Cs5F4Cl in C2/m, No. 12; DFT-LDA; electron effective mass 1.37 m_e
Ag6GeSO8 in I41/amd, No. 141, Te atom occupying an Ag lattice site (5-fold site), 1/12 substitution; r2SCAN+D3(BJ)-ATM; substitution energy 0.20 eV